First-principles data

1. gas-phase dissociative electron attachment e⁻ + BCl2(NHMe) → BCl2 + NHMe⁻: ωB97M-V//ωB97X-D3(BJ) (remark: not checked against measurements) thermochemical threshold energy at 0 K 5.29 eV